According to r2SCAN+rVV10, the band of the antisymmetric Si-O stretch of O bonded to two Si (mixed with the Si-O stretch of OH bonded to Si; bend of OH bonded to Si; the lower in wavenumber of 2 such; 2 modes per cell) at the reacting site after the step O-H* + O-Si(nPr)Cl2* → (O)2Si(nPr)Cl* + HCl (earlier: Si(nPr)Cl3 binds at O-H and loses Cl as HCl) on amorphous SiO2 with 4.1 OH per nm² (1.5 nm² cell) (remark: such values missed their lab check in r2SCAN+rVV10; one small patch, and a learned potential made the glass; the product may have lower forms) has a harmonic wavenumber of the band's lowest mode of 944 cm-1, a harmonic wavenumber of the band's highest mode of 963 cm-1, a harmonic wavenumber (as seen by a field normal to the surface) of 961 cm-1 and a harmonic wavenumber (as seen by a field parallel to the surface) of 950 cm-1.

According to r2SCAN+rVV10, the band of the antisymmetric Al-O stretch of OH bonded to three Al (mixed with the bend of OH bonded to Al; motion of the slab's own bonds; 9 modes per cell) on hydroxylated (0001) surface of α-Al2O3 at OH coverages of 5.1 nm⁻² (terminal) and 5.1 nm⁻² (bridging) (cell covering 1.4 square nanometres) (remark: such values missed their lab check in r2SCAN+rVV10) has a harmonic wavenumber of the band's lowest mode of 627 cm-1 and a harmonic wavenumber of the band's highest mode of 651 cm-1.

At the r2SCAN+rVV10 level, the band of the Si-H stretch of SiH bonded to three Mo (2 modes per cell) at the reacting site after the step Si2H6 → SiH3* + SiH3* on bare Mo(110) surface (cell covering 1.1 square nanometres) (remark: such values missed their lab check in r2SCAN+rVV10; the product may have lower forms) shows a harmonic wavenumber of the band's lowest mode of 2190 cm-1 and a harmonic wavenumber of the band's highest mode of 2194 cm-1.

At the r2SCAN+rVV10 level, the band of the skeletal bend at N bonded to two C, Ru and Ta (mixed with the Ta-N stretch of N bonded to two C, Ru and Ta; rock of CH3 bonded to N; the higher in wavenumber of 2 such; 2 modes per cell) at the reacting site after the step Ta(NMe2)5 → Ta(NMe2)4* + NMe2* on bare Ru(0001) surface (cell covering 1.0 square nanometres) (remark: such values missed their lab check in r2SCAN+rVV10; the product may have lower forms) shows a harmonic wavenumber of the band's lowest mode of 542 cm-1 and a harmonic wavenumber of the band's highest mode of 553 cm-1.

At the r2SCAN+rVV10 level, the band of the rock of NH2 bonded to Si (the higher in wavenumber of 2 such; 4 modes per cell) at the reacting site after the step N-MoF5* + N2H4 → N-MoF4(NHNH2)* + HF (earlier: MoF6 binds at N-H and loses F as HF; one surface proton had also moved) on β-Si3N4(0001) surface terminated with 6.0 NH2 and 6.0 NH per nm² (cell covering 1.5 square nanometres) (remark: such values missed their lab check in r2SCAN+rVV10; the product may have lower forms) shows a harmonic wavenumber of the band's lowest mode of 889 cm-1, a harmonic wavenumber of the band's highest mode of 926 cm-1, a harmonic wavenumber (as seen by a field normal to the surface) of 913 cm-1 and a harmonic wavenumber (as seen by a field parallel to the surface) of 904 cm-1.